Calculated properties

HISS predicts that a vacant oxygen site near the boundary between amorphous Al$_{2}$O$_{3}$ and the (-201) face of β-phase Ga$_{2}$O$_{3}$ (within a-Al$_{2}$O$_{3}$, 3.4 Å beyond interface 1, first shell of 3 Al) (remark: one site in one model; shallow levels aren't counted; a lower structure may be missing) has an equilibrium charge state for E$_{F}$ at E$_{V}$ of β-Ga$_{2}$O$_{3}$ of 2 e and a lowest-formation-energy charge state, E$_{F}$ at CBM of β-Ga$_{2}$O$_{3}$ of 0.00 e.